{"compound": "non-crystalline InGaZnO4 formed by cooling at 270 kelvin per picosecond", "system": "Ga atom (bonded to 4 O; 3.00 Å from the defect) at an O vacancy (charge +2; the missing O was bonded to 1 Ga and 2 Zn; nearest metals Ga at 2.0 Å, Ga at 3.0 Å, Zn at 3.0 Å, Zn at 3.0 Å and Ga at 3.1 Å)", "method": "r2SCAN meta-GGA", "remark": "not checked against measurements; a learned potential made the glass; includes a lasting rearrangement of the glass; without the cell's charged background, about 0.2 eV higher per unit of positive charge; with the core hole its sign may differ", "Ga 1s XPS binding energy shift (initial-state approximation) referenced to the mean of all Ga sites in the defect-free film [eV]": 0.11, "defect-induced initial-state shift in the Ga 1s binding energy of the same atom [eV]": -0.05}
{"compound": "reaction Cr(CO)6(g) + e⁻ → Cr(CO)5⁻(g) + CO⁺(g) + e⁻", "method": "ωB97M-V//ωB97X-D3(BJ)", "remark": "not checked against measurements", "thermodynamic threshold energy at 0 K [eV]": 13.97}
{"compound": "NbAs", "space_group": "I41md", "system": "free-standing 1.18 nm thick (001) film, 8 atomic layers, unlike faces with the top one Nb-terminated, with 8.3 Cl atoms/nm² adsorbed in an ordered layer on the top face, 300 K, current along the less conductive in-plane <100> axis", "method": "r2SCAN meta-GGA", "remark": "not checked against measurements; for the clean film: magnetic here, unlike the bulk, perhaps spuriously", "ballistic conductance normalized to the clean-film value in the same crystallographic direction": 0.880}
{"compound": "dissociative attachment process e + AsO2I → I + AsO2⁻ in the gas phase", "method": "r2SCAN-D4//ωB97X-D3(BJ)", "remark": "not checked against measurements", "thermodynamic threshold energy at 0 K [eV]": -1.74}
{"compound": "neutral I atom interacting with a neutral Au atom in vacuum", "system": "state: lowest found, energy reference: free atoms", "method": "scalar-relativistic r2SCAN", "remark": "not checked against measurements", "interaction potential at an internuclear distance of 0.4 Å [eV]": 8907.3, "interaction potential at an internuclear distance of 0.45 Å [eV]": 6226.3, "interaction potential at an internuclear distance of 0.5 Å [eV]": 4509.8, "interaction potential at an internuclear distance of 0.6 Å [eV]": 2529.8, "interaction potential at an internuclear distance of 0.7 Å [eV]": 1465.3, "interaction potential at an internuclear distance of 0.8 Å [eV]": 879.9}
{"compound": "ClF3/a-Al2O3 (7.2 F nm⁻²)", "system": "not dissociated, surface concentration 0.90E14 cm-2", "method": "rev-vdW-DF2//r2SCAN+rVV10", "remark": "not checked against measurements; partly dissociated, with a bond stretched by over 18%; one small patch, and a learned potential made the glass; the surface is metastable, as it has a lower form; a bond of the surface opens", "adsorption energy (negative if bound) [eV]": -1.35}
{"compound": "bare W(110)", "system": "tetrakis(dimethylamido)hafnium adsorbed on a full inhibitor layer of butylamine (bound by BuNH2 → C4H10N* + ½ H2; 6.1 per nm²), less one molecule per cell,, 1.48 nm² cell", "method": "transition-state theory on r2SCAN+rVV10", "remark": "not checked against measurements; with estimated vibrations", "base-10 logarithm of the rate constant for desorption of the intact molecule in s⁻¹ at 150 °C": 12.9}
{"compound": "acid dissociation equilibrium C3H7NO2 ⇌ H⁺ + C3H6NO2⁻ in aqueous solution", "system": "ligand, in any protonation state: L-alaninate", "method": "ωB97M-V/SMD//B3LYP-D4 with 12 explicit outer waters plus a DLPNO-CCSD(T) correction found without them", "remark": "the method's mean absolute error on like measurements is 1.0 log units", "acid dissociation exponent at 25 °C": 10.0}
{"compound": "Os", "space_group": "P6_3/mmc, No. 194", "system": "unsupported Ø 0.81 nm nanowire with [2-1-10] axial orientation, made, temperature 300 K, axial current flow, 10 atoms in the 1D unit cell", "method": "PBEsol + non-self-consistent spin-orbit coupling on rescaled r2SCAN geometries", "remark": "not checked against measurements; functionals differ widely on its moments; its moments gain little, and may vanish with more k-points", "ballistic conductance at -0.2 eV relative to the Fermi level [G₀]": 8.61, "ballistic conductance at -0.1 eV relative to the Fermi level [G₀]": 9.13, "ballistic conductance at +0.1 eV relative to the Fermi level [G₀]": 8.76, "ballistic conductance at +0.2 eV relative to the Fermi level [G₀]": 8.88}
{"compound": "the gas-phase reaction TaEt5 + H2O → TaEt4(OH) + C2H6", "method": "PBE0-D3(BJ)", "remark": "not checked against measurements", "298 K reaction enthalpy [kJ/mol]": -168.9, "ΔS of reaction at T = 298 K and p = 1 bar [J/(mol K)]": 32}
{"compound": "amorphous Ga-Zn oxide (Ga:Zn = 1:2)", "system": "O atom (bonded to 2 Ga and 1 Zn; 2.62 Å from the defect) at interstitial H (charge -1; as a hydroxyl; nearest metals Zn at 2.4 Å, Ga at 2.4 Å, Zn at 2.4 Å, Zn at 2.7 Å and Zn at 2.7 Å)", "method": "HSE06 on r2SCAN geometries", "remark": "such values missed their lab check; a learned potential made the glass; metals trap two of the electrons, and in HSE06 such forms are almost never as stable as charge +1", "C_Q (e²qQ/h) of ¹⁷O [MHz]": 5.89}
{"compound": "bare Ru(0001)", "system": "reaction Hf(NEtMe)4 → C12H31HfN4* + H* (by C-H scission; Hf(NEtMe)4 = tetrakis(ethylmethylamido)hafnium) at a full inhibitor layer of butylphosphonic acid (bound by BuPO3H2 → PC4H10O3* + ½ H2; 5.7 per nm²), 1.57 nm² cell", "method": "r2SCAN+rVV10", "remark": "not checked against measurements; a structure isn't fully relaxed; a surface atom is drawn up, over an unknown barrier; from a constrained structure, not a true saddle; its electronic state is in doubt; the inhibitors move aside, over an unknown barrier; the reference layer relaxed to a lower form", "TS energy relative to separated reactants [eV]": 8.22, "barrier height measured from the adsorbed state [eV]": 8.89, "shift of the transition-state energy by the inhibitor, inhibited less uninhibited surface, each at its best site [eV]": 11.67}
{"compound": "gaseous InCl(OH)2", "system": "name: chlorodihydroxoindium", "method": "binary-encounter-Bethe (BEB) theory on Hartree-Fock orbitals with an ωB97M-V threshold", "remark": "not checked against measurements", "maximum total electron-impact ionization cross section [Å²]": 9.88, "incident electron energy at maximum ionization cross section [eV]": 88}
{"compound": "cubic Y2O3", "space_group": "Ia-3", "system": "N on O's site next to interstitial H, in its lowest form at each charge", "method": "DD-r2SCAN", "remark": "the pair may not be bound; not checked against measurements", "(+3/0) CTL above the VBM [eV]": 1.86, "pressure dependence of the (+3/0) level above EV, d(ET − EV)/dP [meV/GPa]": -13, "pressure derivative of the (+3/0) level depth below the conduction-band minimum [meV/GPa]": 42}
{"compound": "ScAl", "space_group": "Pm-3m, No. 221", "system": "F interstitial migration, HF/H2 atmosphere at 1 bar per gas, treated as a dilute solid solution with no compound precipitation", "method": "r2SCAN+rVV10 + harmonic transition-state theory on rescaled r2SCAN geometries and vibrations", "remark": "not checked against measurements; beyond the dilute limit, so only a formal value", "common logarithm of the permeability coefficient in atoms per metre per second at 100 °C": 9.4, "common logarithm of the permeability coefficient in atoms per metre per second at 400 °C": 13.2, "common logarithm of the permeability coefficient in atoms per metre per second at 800 °C": 15.1}
{"compound": "In-Gd co-doped wurtzite AlN with 4.17% In and 4.17% Gd on the cation sites", "system": "unstressed, disorder represented by a single Al44In2Gd2N48 quasirandom cell", "method": "r2SCAN+rVV10", "average Born dynamical charge of N transverse to the c axis [e]": -2.58, "Z*33(N), mean, with axis 3 along c [e]": -2.73}
{"compound": "CF3CHO* → CF3CO* + H* on Rh(111)", "method": "RPBE//rev-vdW-DF2", "remark": "not checked against measurements", "energy of reaction with all species adsorbed separately [eV]": -0.43}
{"compound": "amorphous HfO2 with 6.7 OH groups/nm²", "system": "Cl atom (bonded to B; accepting an H bond from O; one of 2 alike) of intact adsorbed BCl3, areal coverage of 0.84 per square nanometer", "method": "r2SCAN on r2SCAN+rVV10 geometries", "remark": "one small patch, and a learned potential made the glass; a bond of the surface opens", "Q_Bader of Cl (ground state) [e]": -0.73, "atoms-in-molecules (AIM) charge on Cl with the core vacancy present and its charge counted [e]": 0.03, "core-hole-induced increase in the adsorbate's Bader electron count (overestimates CT)": 0.15}
{"compound": "wurtzite AlN", "space_group": "P63mc", "system": "Ge on N's site, charge 0, spin 1/2, about C1 symmetry, nucleus: Al with 3 N at 1.87 to 1.89 Å and 1 Ge at 2.24 Å, 2.24 Å from the atom with the most spin", "method": "HSE06 hybrid DFT", "remark": "the isotropic part lacks core polarization", "smallest-magnitude principal value of the ²⁷Al hyperfine tensor [MHz]": -5.55, "intermediate-magnitude principal value of the ²⁷Al hyperfine tensor [MHz]": -11.2, "largest-magnitude principal value of the ²⁷Al hyperfine tensor [MHz]": -11.9}
{"compound": "gas-phase reaction Sn(NEtMe)2 → SnH(NEtMe) + MeN=CHMe", "method": "PBE0-D3(BJ)", "remark": "not checked against measurements", "single-step barrier height in enthalpy at 298 K [kJ/mol]": 127.3, "entropy of activation at 298 K and 1 bar (one step) [J/(mol K)]": 3}
{"compound": "neutral Si atom interacting with a neutral Rb atom in vacuum", "system": "head-on impact, CM-frame energies, lowest electronic state obtained", "method": "scalar-relativistic LDA", "remark": "not checked against measurements", "minimum internuclear distance at a collision energy of 1000 eV [Å]": 0.511, "minimum internuclear distance at a collision energy of 3000 eV [Å]": 0.3343}
{"compound": "reaction dmap* + N2H4* → Hdmap* + NH2NH* on Cu(111)", "system": "Hdmap: 1-dimethylamino-2-propanol, dmap: 1-dimethylamino-2-propoxide", "method": "rev-vdW-DF2", "remark": "this method missed its lab check", "activation energy Ea (reference: reactants adsorbed separately) [eV]": 0.69}
{"compound": "an isolated pair of neutral Na and Tc atoms", "system": "lowest electronic state found, head-on collision, by centre-of-mass energy", "method": "scalar-relativistic LDA", "remark": "not checked against measurements", "minimum internuclear distance at a collision energy of 1 eV [Å]": 1.941, "minimum internuclear distance at a collision energy of 3 eV [Å]": 1.763, "minimum internuclear distance at a collision energy of 10 eV [Å]": 1.480, "minimum internuclear distance at a collision energy of 30 eV [Å]": 1.233, "minimum internuclear distance at a collision energy of 100 eV [Å]": 0.947, "minimum internuclear distance at a collision energy of 300 eV [Å]": 0.700}
{"compound": "the second intermediate in the aqueous cleavage of the Si-N bond of SiF3-N(SiH3)2 (a cluster model of silicon nitride) by water (helped by HF)", "system": "3 further explicit waters, etchant at 1 mol/L, associative path; at this point: adduct", "method": "ωB97M-V/SMD//B3LYP-D4", "Si-N WBO (bond to leaving group)": 0.46, "central Si atomic charge (IAO) [e]": 2.05, "IAO partial charge of the leaving nitrogen atom [e]": -1.12}
{"compound": "F_O in amorphous In-Ga-Zn-O (In:Ga:Zn = 2:1:2)", "system": "O site, d(Ga–O) = 1.82, 1.85 Å and d(Zn–O) = 1.98 Å in the defect-free cell", "method": "HISS", "remark": "a learned potential made the glass; not checked against measurements; one site in one model; includes a lasting rearrangement of the glass", "(+1/−1) CTL below the CBM [eV]": -0.53}
{"compound": "clean Mo(110)", "system": "surface Mo atom (bonded to 10 Mo, and to N and Hf of the adsorbate; 0.1 Å above the adsorbate-free surface's top heavy atom) beside intact adsorbed Hf(NMe2)4, areal coverage of 0.89 per square nanometer", "method": "PBEsol ΔSCF on r2SCAN+rVV10 geometries", "remark": "its lab check passed, but had no case like this", "Fermi-referenced Mo 3d5/2 XPS binding energy calibrated to a single measured peak [eV]": 227.70, "EB(Mo 3d5/2) − EB(substrate Mo 3d5/2) [eV]": -0.19}
{"compound": "perovskite SrTiO3:Zn,La (1 Zn_Ti + 2 La_Sr per 8 f.u.)", "system": "most stable of the configurations tested, unstressed, P1 space group", "method": "HSE06 on r2SCAN+rVV10 geometries", "remark": "not checked against measurements", "calculated bandgap energy [eV]": 3.23}
{"compound": "Ni(iPr-dad)2 adsorbed on Ni/Si-terminated NiSi(111)", "system": "iPr-dad: 1,4-diisopropyl-1,4-diazabutadiene", "method": "optB88-vdW//rev-vdW-DF2", "remark": "the same calculation in rev-vdW-DF2 missed its lab check", "adsorption energy E_ads (negative = bound) [eV]": -2.05, "formation energy ΔEf with respect to solid nickel and gaseous CH4, NH3 and H2 [eV]": 13.35}
{"compound": "a free-standing (111) film of 4 cation layers cut from polar orthorhombic (Pca21) ZrO2", "system": "polar axis c, with 1 × (OH⁻ added on the positive face and H⁺ added on the negative face) per 46 Å² cell", "method": "r2SCAN+rVV10", "remark": "not checked against measurements", "mean d(M–O_2c) at the P⁺ surface [Å]": 2.03, "average net atomic charge (Bader) of oxygen with 2 cation neighbors at the polarization's positive face [e]": -1.28, "mean d(M–O_3c) at the P⁺ surface [Å]": 2.18, "average net atomic charge (Bader) of oxygen with 3 cation neighbors at the polarization's positive face [e]": -1.33, "mean d(M–O_4c) at the P⁺ surface [Å]": 2.20, "average net atomic charge (Bader) of oxygen with 4 cation neighbors at the polarization's positive face [e]": -1.35}
{"compound": "beta-Si3N4 (0001) with 6.0 OH and 6.0 NH groups per nm²", "system": "full inhibitor layer of bis(dimethylamino)dimethylsilane (bound by SiMe2(NMe2)2 + H* → SiC4H12N* + C2H7N), supercell area 1.50 nm², surface density 2.0 molecules per nm²", "method": "r2SCAN+rVV10", "remark": "the slab has a lower form", "average Si-O bond length to the surface [Å]": 1.65, "mean Bader charge summed over the atoms of a molecule's largest adsorbed fragment [e]": 0.87, "change in the cell's dipole moment from the uninhibited surface (positive if its positive end points outward) [e Å]": 1.25}
{"compound": "amorphous oxide of In and Ga in the atomic ratio 1:1", "system": "In atom (with a share of the trapped electrons; neighbours O at 2.16, 2.18, 2.23 and 2.32 Å; nearest metal In at 2.94 Å; 2.05 Å from the defect) at an O vacancy (charge 0; the missing O was bonded to 4 In; nearest metals In at 1.7 Å, In at 2.1 Å, In at 2.5 Å, In at 2.6 Å and Ga at 3.8 Å)", "method": "HSE06 ΔSCF on r2SCAN geometries", "remark": "not checked against measurements; a learned potential made the glass; includes a lasting rearrangement of the glass", "EB(In 3d) − ⟨EB(In 3d, defect-free film)⟩ [eV]": -0.48}
{"compound": "amorphous SiO2 with 4.1 OH per nm²", "system": "reaction OH* + Si(nBu)(OH)3 → C4H11O3Si* + H2O (Si(nBu)(OH)3 = butyltrihydroxysilane), 1.45 nm² cell, gas at 10 Pa", "method": "transition-state theory on ωB97M-V//r2SCAN+rVV10", "remark": "r2SCAN+rVV10 missed its lab check on sticking probabilities; one patch of a glass that a learned potential made; the reference surface relaxed to a lower form; the slab has a lower form; with estimated vibrations", "common logarithm of the rate coefficient for the reverse process (per second) at 250 °C": 4.1, "log10 of the reaction probability per impingement at T = 250 °C": -7.9}